Computed values

We ran ωB97M-V//ωB97X-D3(BJ) on the gas-phase dissociative electron attachment e⁻ + FeCp(SiH3)(CO)2 → Fe(SiH3)(CO)2 + Cp⁻ (remark: not checked against measurements; the double hybrid and the other functionals disagree; a ground state's spin is unsure) and found that its reaction threshold energy from thermochemistry at 0 K is 2.40 eV. When the F⁻ + WO2F⁺ ion-pair channel of gas-phase WO2F2 under electron impact is calculated with ωB97M-V//ωB97X-D3(BJ) (remark: not checked against measurements), the reaction threshold energy from thermochemistry at 0 K is 12.56 eV. When the gas-phase ion-pair formation e⁻ + BH2(SMe) → BH2⁺ + SMe⁻ + e⁻ is calculated with B2GP-PLYP-D3(BJ)//ωB97X-D3(BJ) (remark: not checked against measurements), the reaction threshold energy from thermochemistry at 0 K is 11.16 eV. When the gas-phase dissociative electron attachment e⁻ + Mo(EtCp)2H2 → Mo(EtCp)H2 + EtCp⁻ is calculated with r2SCAN-D4//ωB97X-D3(BJ) (remark: not checked against measurements), the reaction threshold energy from thermochemistry at 0 K is 3.15 eV. When the gas-phase dissociative ionization e⁻ + AlMe(CF3) → AlMe + CF3⁺ + 2 e⁻ is calculated with CCSD(T)//ωB97X-D3(BJ) (remark: not checked against measurements), the reaction threshold energy from thermochemistry at 0 K is 10.86 eV. When the gas-phase dissociative electron attachment e⁻ + Si(NMe2)2(OEt) → Si(NMe2)2 + OEt⁻ is calculated with PBE0-D3(BJ)//ωB97X-D3(BJ) (remark: not checked against measurements), the reaction threshold energy from thermochemistry at 0 K is 1.38 eV. We ran PBE0-D3(BJ)//ωB97X-D3(BJ) on the Br⁻ + SiH2F⁺ ion-pair channel of gas-phase SiH2FBr under electron impact (remark: not checked against measurements) and found that its reaction threshold energy from thermochemistry at 0 K is 9.00 eV. When dissociative electron attachment to gas-phase GeF2Br yielding GeFBr⁻ + F is calculated with B2GP-PLYP-D3(BJ)//ωB97X-D3(BJ) (remark: not checked against measurements), the reaction threshold energy from thermochemistry at 0 K is 1.90 eV. When I⁺ fragment ion production via e⁻ + AsI2 → AsI + I⁺ + 2e⁻ in the gas phase is calculated with B2GP-PLYP-D3(BJ)//ωB97X-D3(BJ) (remark: not checked against measurements), the reaction threshold energy from thermochemistry at 0 K is 12.25 eV. When the CrO2Br + Br⁻ channel of DEA to gaseous CrO2Br2 is calculated with B2GP-PLYP-D3(BJ)//ωB97X-D3(BJ) (remark: not checked against measurements; the double hybrid and the other functionals disagree; spin-contaminated), the reaction threshold energy from thermochemistry at 0 K is 0.61 eV. We ran r2SCAN-D4//ωB97X-D3(BJ) on fragmentation of the vapor-phase tetrahydrofuran adduct SnCl2·THF on electron capture into a neutral chlorine atom and [SnCl·THF]⁻ (a cluster of weakly bound fragments) (thf: tetrahydrofuran) (remark: not checked against measurements) and found that its reaction threshold energy from thermochemistry at 0 K is 3.08 eV. When the gas-phase dissociative ionization e⁻ + RhCp(N2) → Rh(N2) + Cp⁺ + 2 e⁻ is calculated with ωB97M-V//ωB97X-D3(BJ) (remark: not checked against measurements; a ground state's spin is unsure), the reaction threshold energy from thermochemistry at 0 K is 11.29 eV. We ran B2GP-PLYP-D3(BJ)//ωB97X-D3(BJ) on the gas-phase dissociative ionization e⁻ + MgCl(OSiMe3) → MgCl + OSiMe3⁺ (rearranged) + 2 e⁻ (remark: not checked against measurements) and found that its reaction threshold energy from thermochemistry at 0 K is 10.88 eV. When the gas-phase dissociative ionization e⁻ + AlH(OMe)2 → Al(OMe)2⁺ + H + 2 e⁻ is calculated with B2GP-PLYP-D3(BJ)//ωB97X-D3(BJ) (remark: not checked against measurements), the reaction threshold energy from thermochemistry at 0 K is 10.34 eV. We ran B2GP-PLYP-D3(BJ)//ωB97X-D3(BJ) on the gas-phase electron-impact dissociative ionization Ga(NH3) + e⁻ → NH3⁺ + Ga + 2e⁻ (remark: not checked against measurements) and found that its reaction threshold energy from thermochemistry at 0 K is 10.41 eV. We ran r2SCAN-D4//ωB97X-D3(BJ) on the gas-phase dissociative ionization e⁻ + Ag(PMe3) → Ag⁺ + PMe3 + 2 e⁻ (remark: not checked against measurements) and found that its reaction threshold energy from thermochemistry at 0 K is 8.46 eV. When the SO + H⁻ channel of DEA to gaseous S(O)H is calculated with PBE0-D3(BJ)//ωB97X-D3(BJ) (remark: not checked against measurements), the reaction threshold energy from thermochemistry at 0 K is 1.85 eV. When the gas-phase dissociative electron attachment e⁻ + MgCl(NCO) → Mg(NCO) + Cl⁻ is calculated with B2GP-PLYP-D3(BJ)//ωB97X-D3(BJ) (remark: not checked against measurements), the reaction threshold energy from thermochemistry at 0 K is 1.17 eV. We ran ωB97M-V//ωB97X-D3(BJ) on the gas-phase dissociative electron attachment e⁻ + RhCp(NCMe) → Rh(NCMe) + Cp⁻ (NCMe: acetonitrile) (remark: not checked against measurements) and found that its reaction threshold energy from thermochemistry at 0 K is 1.23 eV. When the gas-phase dissociative electron attachment e⁻ + IrO2H2 → Ir(O)H2⁻ + O is calculated with ωB97M-V//ωB97X-D3(BJ) (remark: not checked against measurements), the reaction threshold energy from thermochemistry at 0 K is 2.39 eV. When the gas-phase dissociative electron attachment e⁻ + TiCpH2 → TiH2⁻ + Cp is calculated with ωB97M-V//ωB97X-D3(BJ) (remark: not checked against measurements; a ground state's spin is unsure), the reaction threshold energy from thermochemistry at 0 K is 3.50 eV. When the gas-phase ion-pair formation e⁻ + Ir(acac)(CO) → Ir(acac)⁻ + CO⁺ + e⁻ (acac: acetylacetonato) is calculated with r2SCAN-D4//ωB97X-D3(BJ) (remark: not checked against measurements; a ground state's spin is unsure), the reaction threshold energy from thermochemistry at 0 K is 16.53 eV. When the CHCl + H⁻ channel of DEA to gaseous CH2Cl is calculated with PBE0-D3(BJ)//ωB97X-D3(BJ) (remark: not checked against measurements; a ground state's spin is unsure), the reaction threshold energy from thermochemistry at 0 K is 3.92 eV. We ran r2SCAN-D4//ωB97X-D3(BJ) on the Ga⁺ + O⁻ ion-pair channel in gas-phase electron–GaO collisions (remark: not checked against measurements) and found that its reaction threshold energy from thermochemistry at 0 K is 9.03 eV. We ran PBE0-D3(BJ)//ωB97X-D3(BJ) on F-atom loss on electron ionization of gaseous CoF2(NH2) (products: CoF(NH2)⁺ + F + 2 e⁻) (remark: not checked against measurements; a ground state's spin is unsure) and found that its reaction threshold energy from thermochemistry at 0 K is 12.55 eV. We ran r2SCAN-D4//ωB97X-D3(BJ) on dissociative electron ionisation of isolated CuCl(CO) (products: CuCl, CO⁺, 2 e⁻) (remark: not checked against measurements) and found that its reaction threshold energy from thermochemistry at 0 K is 16.10 eV. We ran ωB97M-V//ωB97X-D3(BJ) on the gas-phase ion-pair formation e⁻ + HNEtMe → C2H5⁻ + NHMe⁺ (rearranged) + e⁻ (parent molecule: ethylmethylamine) (remark: not checked against measurements) and found that its reaction threshold energy from thermochemistry at 0 K is 9.62 eV. When the gas-phase dissociative electron attachment e⁻ + Mg(iPr)Cl → MgCl + iPr⁻ is calculated with PBE0-D3(BJ)//ωB97X-D3(BJ) (remark: not checked against measurements), the reaction threshold energy from thermochemistry at 0 K is 2.39 eV. We ran ωB97M-V//ωB97X-D3(BJ) on the gas-phase dissociative ionization e⁻ + CF3C≡CH → CF2CCH + F⁺ + 2 e⁻ (parent molecule: 3,3,3-trifluoropropyne) and found that its reaction threshold energy from thermochemistry at 0 K is 22.39 eV. When the gas-phase dissociative ionization e⁻ + TiEtCl → TiEt + Cl⁺ + 2 e⁻ is calculated with PBE0-D3(BJ)//ωB97X-D3(BJ) (remark: not checked against measurements), the reaction threshold energy from thermochemistry at 0 K is 17.94 eV. When dissociative electron attachment to gas-phase BHCl2 yielding BHCl⁻ + Cl is calculated with ωB97M-V//ωB97X-D3(BJ) (remark: not checked against measurements), the reaction threshold energy from thermochemistry at 0 K is 4.56 eV. When the F⁻ + MnO2⁺ ion-pair channel of gas-phase MnO2F under electron impact is calculated with ωB97M-V//ωB97X-D3(BJ) (remark: not checked against measurements; the double hybrid and the other functionals disagree; a ground state's spin is unsure), the reaction threshold energy from thermochemistry at 0 K is 11.21 eV.